Simulation summary

Crystal & Space group & Functional & Electronic permittivity by r2SCAN \\
\hline
Mg2ScAlO5 & R3m & r²SCAN & 3.25 \\
fergusonite LaNbO4 & C2/c & r²SCAN & 4.41 \\